Relaxed structures from a DFT study of Co on Si's site at the 30° Shockley partial in Si (Fd-3m)

They can include metastable forms and reference structures, such as a clean host or a free molecule. Learned potentials proposed many of the starting structures, and made any amorphous part.

The defect in the dipole's cell (CoSi575), relaxed in r2SCAN:
576
Lattice="20.5541 -18.8822 0.9265 19.5229 18.8822 -0.7957 0 0 15.3992" pbc="T T T"
Si 11.99 9.035 -0.318
Si 27.572 9.813 -0.27
Si 16.499 5.891 -0.151
Si 25.386 6.669 -0.169
Si 25.362 9.018 -0.184
Si 14.225 9.83 -0.213
Si 14.243 12.204 -0.205
Si 16.552 3.534 -0.081
Si 23.231 3.528 -0.06
Si 23.175 5.882 -0.119
Si 18.725 6.669 -0.121
Si 18.704 9.027 -0.142
Si 20.929 9.807 -0.137
Si 20.937 12.165 -0.113
Si 23.157 12.949 -0.138
Si 16.49 12.964 -0.13
Si 16.542 15.325 -0.066
Si 23.192 15.306 -0.074
Si 21.023 2.741 -0.037
Si 18.787 16.111 -0.035
Si 12.382 -0.412 0.142
Si 18.926 -0.397 0.087
Si 14.555 0.39 0.072
Si 21.135 0.386 0.07
Si 12.424 -2.78 0.265
Si 25.756 -2.748 0.271
Si 28.089 -6.658 0.412
Si 10.289 -6.039 0.432
Si 10.284 -3.73 0.433
Si 30.321 -5.833 0.514
Si 30.326 -3.444 0.461
Si 8.05 -6.736 0.55
Si 5.877 -2.775 0.664
Si 32.591 -2.702 0.813
Si 5.954 -0.393 0.839
Si 3.79 0.411 0.928
Si 39.517 -0.401 1.036
Si 37.312 0.399 1.069
Si 32.79 -0.356 1.229
Si 4.063 2.765 1.155
Si 6.331 3.531 1.239
Si 6.376 5.896 1.318
Si 33.101 3.602 1.42
Si 33.126 5.939 1.473
Si 8.625 6.65 1.519
Si 30.891 2.866 1.647
Si 28.706 6.695 1.6
Si 28.69 9.037 1.626
Si 10.874 9.843 1.582
Si 9.187 -0.625 1.714
Si 10.95 2.695 1.681
Si 13.135 5.883 1.682
Si 15.352 9.04 1.726
Si 24.254 9.799 1.75
Si 13.175 3.518 1.765
Si 26.544 3.55 1.809
Si 19.843 5.882 1.814
Si 26.502 5.899 1.75
Si 15.365 6.675 1.756
Si 22.061 6.664 1.805
Si 22.037 9.018 1.787
Si 17.586 9.815 1.777
Si 24.253 12.148 1.771
Si 17.6 12.176 1.798
Si 19.832 12.956 1.818
Si 17.681 2.746 1.869
Si 24.348 2.746 1.871
Si 19.9 3.526 1.877
Si 19.881 15.314 1.884
Si 22.108 16.108 1.871
Si 15.603 -0.4 2.045
Si 22.263 -0.4 2.004
Si 28.809 -0.38 2.001
Si 11.248 0.368 2.038
Si 17.811 0.392 2.011
Si 24.461 0.392 1.983
Si 17.95 -16.12 2.079
Si 20.178 -15.323 2.065
Si 20.233 -12.965 2.144
Si 20.179 -3.536 2.12
Si 15.728 -2.755 2.13
Si 22.397 -2.753 2.131
Si 15.814 -12.164 2.197
Si 22.464 -12.18 2.164
Si 15.819 -9.814 2.226
Si 22.484 -9.82 2.197
Si 18.035 -9.029 2.191
Si 24.716 -9.041 2.247
Si 18.015 -6.675 2.181
Si 24.707 -6.678 2.229
Si 13.571 -5.911 2.24
Si 20.232 -5.891 2.174
Si 13.528 -3.556 2.192
Si 26.901 -3.528 2.235
Si 11.387 -9.075 2.342
Si 26.938 -5.891 2.31
Si 9.17 -2.885 2.324
Si 29.124 -2.706 2.32
Si 30.878 0.611 2.27
Si 29.2 -9.85 2.405
Si 11.375 -6.735 2.367
Si 31.448 -6.657 2.468
Si 6.943 -5.96 2.494
Si 6.961 -3.621 2.54
Si 33.696 -5.897 2.65
Si 33.74 -3.533 2.716
Si 7.255 0.365 2.691
Si 36.007 -2.77 2.8
Si 2.71 -0.404 2.838
Si 0.517 0.4 2.88
Si 36.278 -0.414 3.006
Si 34.111 0.387 3.076
Si 7.476 2.706 3.148
Si 34.194 2.764 3.292
Si 32.026 6.714 3.419
Si 9.747 3.434 3.536
Si 29.794 3.712 3.544
Si 9.752 5.826 3.478
Si 29.786 6.019 3.546
Si 11.991 9.032 3.534
Si 11.987 6.651 3.58
Si 14.229 9.816 3.644
Si 27.585 9.803 3.579
Si 14.319 2.738 3.732
Si 27.653 2.77 3.734
Si 16.492 5.891 3.701
Si 23.182 5.884 3.731
Si 18.72 6.668 3.73
Si 25.393 6.677 3.682
Si 18.703 9.027 3.707
Si 25.367 9.026 3.667
Si 20.928 9.809 3.713
Si 14.251 12.184 3.661
Si 20.941 12.168 3.735
Si 16.493 12.956 3.728
Si 23.164 12.952 3.71
Si 21.027 2.744 3.814
Si 16.544 3.53 3.772
Si 23.236 3.529 3.793
Si 16.548 15.316 3.8
Si 23.211 15.311 3.771
Si 18.787 16.107 3.825
Si 18.956 -0.394 3.935
Si 25.528 -0.398 3.948
Si 21.16 0.39 3.925
Si 27.7 0.404 3.898
Si 21.271 -16.115 3.983
Si 16.877 -15.316 4.03
Si 23.513 -15.322 4.012
Si 19.059 -2.749 4.035
Si 12.23 -0.429 4.048
Si 14.445 0.387 3.954
Si 16.914 -12.96 4.104
Si 23.573 -12.962 4.092
Si 19.133 -12.173 4.079
Si 19.144 -9.816 4.112
Si 21.368 -9.033 4.119
Si 21.351 -6.676 4.108
Si 16.903 -5.893 4.107
Si 23.577 -5.897 4.139
Si 16.85 -3.539 4.056
Si 23.527 -3.54 4.078
Si 12.417 -2.776 4.122
Si 25.748 -2.746 4.124
Si 25.816 -12.187 4.16
Si 12.507 -9.838 4.242
Si 25.843 -9.819 4.185
Si 14.712 -9.032 4.161
Si 14.693 -6.682 4.155
Si 28.083 -9.039 4.303
Si 28.092 -6.659 4.259
Si 10.246 -5.919 4.288
Si 10.226 -3.557 4.296
Si 30.343 -3.45 4.299
Si 8.047 -6.732 4.402
Si 30.33 -5.838 4.356
Si 5.917 -2.796 4.508
Si 32.631 -2.733 4.64
Si 6.128 -0.431 4.628
Si 3.918 0.391 4.731
Si 30.94 0.608 4.726
Si 39.503 -0.406 4.929
Si 33.001 -0.403 4.984
Si 37.316 0.398 4.982
Si 4.08 2.755 4.995
Si 6.343 3.52 5.072
Si 33.136 3.611 5.241
Si 6.383 5.889 5.16
Si 33.14 5.948 5.319
Si 30.936 2.861 5.372
Si 8.629 6.647 5.365
Si 10.873 9.846 5.432
Si 10.922 2.681 5.546
Si 13.125 5.872 5.537
Si 28.699 6.721 5.51
Si 28.688 9.056 5.504
Si 13.158 3.503 5.62
Si 26.502 5.899 5.605
Si 15.359 6.666 5.611
Si 15.351 9.032 5.584
Si 22.036 9.018 5.636
Si 17.586 9.808 5.63
Si 24.252 9.8 5.601
Si 24.247 12.148 5.626
Si 29.005 -0.35 5.741
Si 17.685 2.749 5.716
Si 24.351 2.745 5.727
Si 19.902 3.529 5.726
Si 26.549 3.547 5.659
Si 19.845 5.885 5.663
Si 22.063 6.664 5.655
Si 17.605 12.169 5.652
Si 19.836 12.954 5.668
Si 19.891 15.312 5.734
Si 22.12 16.108 5.715
Si 17.835 0.395 5.841
Si 17.956 -16.115 5.94
Si 20.181 -15.317 5.923
Si 15.637 -0.399 5.856
Si 22.26 -0.399 5.88
Si 24.461 0.392 5.872
Si 20.236 -12.959 5.998
Si 15.826 -12.156 6.044
Si 22.465 -12.172 6.017
Si 22.488 -9.812 6.048
Si 18.039 -9.025 6.043
Si 18.016 -6.671 6.035
Si 20.233 -5.889 6.027
Si 13.535 -3.556 6.042
Si 20.179 -3.533 5.973
Si 15.734 -2.754 5.974
Si 22.397 -2.752 5.985
Si 11.091 0.348 5.987
Si 15.823 -9.807 6.077
Si 24.721 -9.031 6.098
Si 24.718 -6.667 6.078
Si 13.577 -5.909 6.084
Si 26.924 -3.508 6.079
Si 11.389 -9.069 6.171
Si 11.379 -6.733 6.17
Si 26.952 -5.876 6.155
Si 29.16 -2.686 6.152
Si 29.201 -9.852 6.254
Si 31.444 -6.653 6.322
Si 9.144 -2.876 6.302
Si 6.939 -5.968 6.353
Si 6.943 -3.628 6.421
Si 33.693 -5.901 6.505
Si 33.737 -3.537 6.578
Si 2.777 -0.404 6.644
Si 7.089 0.394 6.644
Si 35.997 -2.765 6.657
Si 0.584 0.4 6.704
Si 36.191 -0.402 6.891
Si 9.141 -0.622 6.956
Si 34 0.423 6.968
Si 7.446 2.724 7.018
Si 34.168 2.783 7.15
Si 9.744 5.832 7.333
Si 32.033 6.715 7.267
Si 9.731 3.443 7.393
Si 29.867 3.546 7.377
Si 29.835 5.902 7.387
Si 11.982 6.654 7.432
Si 11.989 9.036 7.385
Si 27.574 9.809 7.443
Si 25.386 6.673 7.532
Si 25.362 9.02 7.516
Si 14.228 9.821 7.498
Si 14.248 12.192 7.519
Si 14.331 2.738 7.579
Si 27.675 2.766 7.576
Si 16.551 3.535 7.621
Si 23.234 3.526 7.644
Si 16.498 5.893 7.552
Si 23.177 5.881 7.583
Si 18.724 6.67 7.581
Si 18.704 9.028 7.56
Si 20.929 9.808 7.565
Si 20.936 12.166 7.589
Si 23.157 12.95 7.564
Si 16.494 12.958 7.576
Si 16.551 15.317 7.649
Si 23.191 15.307 7.628
Si 27.894 0.424 7.697
Si 21.024 2.742 7.665
Si 18.795 16.109 7.672
Si 21.287 -16.114 7.83
Si 12.379 -0.412 7.842
Si 18.932 -0.394 7.798
Si 25.672 -0.388 7.771
Si 14.552 0.39 7.774
Si 21.145 0.388 7.791
Si 16.866 -15.316 7.884
Si 23.526 -15.323 7.854
Si 23.58 -12.962 7.937
Si 19.132 -12.172 7.932
Si 16.845 -3.535 7.909
Si 23.543 -3.529 7.925
Si 19.056 -2.748 7.888
Si 16.912 -12.959 7.957
Si 25.823 -12.191 8.005
Si 19.148 -9.814 7.964
Si 25.846 -9.821 8.033
Si 14.709 -9.034 8.013
Si 21.372 -9.029 7.97
Si 14.685 -6.683 8.008
Si 21.36 -6.67 7.957
Si 16.896 -5.89 7.959
Si 23.587 -5.888 7.988
Si 12.423 -2.78 7.966
Si 25.771 -2.741 7.97
Si 12.495 -9.822 8.092
Si 28.092 -6.655 8.109
Si 10.289 -6.038 8.134
Si 10.283 -3.729 8.134
Si 28.084 -9.037 8.152
Si 30.325 -5.826 8.21
Si 30.335 -3.433 8.156
Si 8.05 -6.738 8.257
Si 5.877 -2.776 8.365
Si 32.616 -2.719 8.493
Si 5.951 -0.393 8.541
Si 3.785 0.41 8.631
Si 39.552 -0.405 8.751
Si 37.362 0.396 8.8
Si 32.906 -0.387 8.874
Si 4.062 2.765 8.857
Si 6.33 3.532 8.939
Si 6.376 5.897 9.019
Si 33.123 3.607 9.118
Si 33.138 5.943 9.172
Si 8.625 6.652 9.22
Si 30.928 2.841 9.331
Si 28.719 6.68 9.332
Si 28.696 9.027 9.341
Si 10.873 9.853 9.283
Si 9.185 -0.625 9.413
Si 10.949 2.695 9.381
Si 13.134 5.883 9.382
Si 26.51 5.896 9.444
Si 15.352 9.038 9.435
Si 13.173 3.519 9.465
Si 26.556 3.547 9.501
Si 19.843 5.883 9.515
Si 15.364 6.674 9.46
Si 22.062 6.663 9.506
Si 22.037 9.018 9.487
Si 17.586 9.814 9.481
Si 24.254 9.798 9.451
Si 24.253 12.148 9.472
Si 17.601 12.175 9.506
Si 19.832 12.956 9.522
Si 17.682 2.746 9.569
Si 24.363 2.742 9.568
Si 19.901 3.527 9.577
Si 19.882 15.314 9.592
Si 22.108 16.108 9.575
Si 15.6 -0.4 9.746
Si 22.319 -0.393 9.71
Si 28.947 -0.349 9.707
Si 11.245 0.368 9.738
Si 17.807 0.392 9.713
Si 24.544 0.391 9.697
Si 17.96 -16.118 9.786
Si 20.184 -15.32 9.768
Si 20.237 -12.962 9.848
Si 20.19 -3.529 9.821
Si 15.727 -2.755 9.832
Si 22.411 -2.747 9.832
Si 15.824 -12.158 9.898
Si 22.467 -12.177 9.865
Si 15.824 -9.809 9.927
Si 22.488 -9.815 9.898
Si 18.04 -9.024 9.891
Si 24.72 -9.035 9.947
Si 18.021 -6.67 9.881
Si 24.715 -6.671 9.928
Si 13.571 -5.91 9.943
Si 20.239 -5.885 9.874
Si 13.528 -3.556 9.893
Si 26.919 -3.518 9.931
Si 31.058 0.593 9.919
Si 11.389 -9.074 10.048
Si 26.946 -5.883 10.008
Si 9.169 -2.885 10.025
Si 29.142 -2.692 10.023
Si 29.2 -9.846 10.106
Si 11.375 -6.734 10.069
Si 31.443 -6.644 10.173
Si 6.943 -5.961 10.197
Si 6.961 -3.621 10.242
Si 33.688 -5.876 10.36
Si 33.718 -3.503 10.436
Si 7.254 0.366 10.391
Si 35.999 -2.764 10.503
Si 2.713 -0.404 10.55
Si 0.521 0.4 10.6
Si 36.288 -0.415 10.719
Si 34.115 0.37 10.788
Si 7.476 2.707 10.848
Si 34.189 2.744 10.993
Si 32.026 6.699 11.12
Si 9.747 3.435 11.236
Si 9.752 5.827 11.178
Si 11.989 9.037 11.234
Si 29.843 3.612 11.279
Si 29.811 5.946 11.264
Si 11.986 6.654 11.28
Si 14.225 9.826 11.347
Si 27.586 9.799 11.285
Si 14.318 2.738 11.431
Si 27.662 2.783 11.424
Si 16.493 5.888 11.401
Si 23.185 5.881 11.429
Si 18.72 6.668 11.43
Si 25.397 6.67 11.379
Si 18.703 9.027 11.408
Si 25.369 9.02 11.365
Si 20.929 9.809 11.413
Si 14.241 12.199 11.366
Si 20.942 12.167 11.436
Si 16.486 12.963 11.431
Si 23.165 12.951 11.411
Si 21.033 2.743 11.511
Si 16.544 3.529 11.472
Si 23.244 3.526 11.488
Si 16.535 15.324 11.505
Si 23.213 15.31 11.473
Si 18.778 16.109 11.528
Si 18.965 -0.395 11.628
Si 21.172 0.389 11.613
Si 27.869 0.449 11.645
Si 21.271 -16.114 11.688
Si 16.868 -15.319 11.731
Si 23.513 -15.321 11.715
Si 19.061 -2.75 11.733
Si 12.228 -0.429 11.747
Si 25.66 -0.382 11.665
Si 14.442 0.387 11.652
Si 16.912 -12.965 11.807
Si 23.574 -12.961 11.793
Si 19.132 -12.172 11.781
Si 19.146 -9.815 11.814
Si 21.371 -9.028 11.82
Si 21.359 -6.669 11.808
Si 16.903 -5.895 11.807
Si 23.587 -5.886 11.839
Si 16.852 -3.541 11.756
Si 23.548 -3.526 11.778
Si 12.416 -2.776 11.823
Si 25.778 -2.736 11.828
Si 25.816 -12.186 11.861
Si 12.507 -9.85 11.943
Si 25.842 -9.818 11.886
Si 14.71 -9.039 11.862
Si 14.693 -6.687 11.856
Si 28.08 -9.036 12.004
Si 28.088 -6.657 11.961
Si 10.245 -5.919 11.99
Si 10.225 -3.557 11.997
Si 30.324 -3.441 12.012
Si 8.047 -6.734 12.104
Si 30.318 -5.828 12.063
Si 5.917 -2.793 12.208
Co 30.628 0.505 12.2
Si 32.559 -2.62 12.315
Si 6.131 -0.43 12.33
Si 3.922 0.392 12.436
Si 39.482 -0.405 12.643
Si 32.67 -0.198 12.566
Si 37.286 0.4 12.702
Si 4.081 2.757 12.696
Si 6.344 3.521 12.773
Si 33.046 3.515 12.936
Si 6.384 5.89 12.859
Si 33.101 5.876 13.016
Si 30.893 2.518 13.081
Si 8.63 6.65 13.064
Si 10.873 9.851 13.132
Si 10.923 2.681 13.245
Si 13.125 5.872 13.235
Si 28.709 6.695 13.204
Si 28.692 9.036 13.201
Si 13.159 3.504 13.318
Si 26.504 5.893 13.303
Si 15.359 6.667 13.309
Si 15.35 9.032 13.28
Si 22.037 9.016 13.334
Si 17.585 9.81 13.328
Si 24.253 9.796 13.299
Si 24.249 12.145 13.324
Si 17.604 12.171 13.349
Si 17.687 2.747 13.414
Si 24.355 2.744 13.425
Si 19.904 3.528 13.422
Si 26.554 3.543 13.359
Si 19.845 5.883 13.361
Si 22.064 6.663 13.351
Si 19.835 12.954 13.367
Si 19.889 15.313 13.432
Si 22.118 16.108 13.414
Si 17.834 0.393 13.531
Si 24.478 0.39 13.546
Si 17.944 -16.115 13.643
Si 20.173 -15.317 13.625
Si 15.636 -0.4 13.55
Si 22.272 -0.401 13.561
Si 29.126 -0.24 13.634
Si 20.233 -12.959 13.699
Si 15.793 -12.195 13.743
Si 22.464 -12.171 13.717
Si 22.489 -9.809 13.748
Si 18.026 -9.041 13.742
Si 18.01 -6.683 13.734
Si 20.229 -5.895 13.725
Si 13.535 -3.559 13.74
Si 20.179 -3.538 13.671
Si 15.733 -2.755 13.672
Si 22.398 -2.755 13.68
Si 11.093 0.349 13.687
Si 15.808 -9.836 13.776
Si 24.723 -9.026 13.798
Si 24.724 -6.659 13.779
Si 13.576 -5.913 13.783
Si 26.944 -3.486 13.788
Si 11.388 -9.077 13.87
Si 11.379 -6.739 13.869
Si 26.959 -5.862 13.859
Si 29.178 -2.631 13.876
Si 29.201 -9.849 13.954
Si 31.438 -6.647 14.019
Si 6.937 -5.964 14.05
Si 9.144 -2.875 14.002
Si 6.944 -3.625 14.119
Si 33.672 -5.851 14.193
Si 33.692 -3.465 14.251
Si 2.774 -0.404 14.346
Si 7.094 0.395 14.344
Si 35.967 -2.746 14.351
Si 0.578 0.4 14.406
Si 36.065 -0.378 14.573
Si 33.82 0.436 14.625
Si 9.144 -0.622 14.657
Si 7.448 2.725 14.717
Si 34.135 2.775 14.85
Si 29.87 3.477 15.038
Si 9.745 5.833 15.032
Si 32.019 6.691 14.96
Si 9.732 3.444 15.092
Si 29.831 5.852 15.078
Si 11.983 6.654 15.13
Si 14.332 2.738 15.277
Si 27.659 2.766 15.292
Si 27.787 0.418 15.426
Si 21.284 -16.115 15.529
Si 25.598 -0.4 15.482
Si 16.84 -15.324 15.583
Si 23.524 -15.323 15.553
Si 23.579 -12.963 15.636
Si 19.121 -12.178 15.63
Si 16.843 -3.54 15.606
Si 23.532 -3.538 15.625
Si 19.052 -2.752 15.584
Si 16.898 -12.969 15.655
Si 25.822 -12.192 15.704
Si 19.141 -9.821 15.662
Si 25.844 -9.822 15.732
Si 14.701 -9.046 15.71
Si 21.366 -9.034 15.669
Si 14.681 -6.692 15.706
Si 21.353 -6.677 15.656
Si 16.892 -5.896 15.657
Si 23.579 -5.895 15.687
Si 12.489 -9.84 15.788
Si 28.082 -9.039 15.852
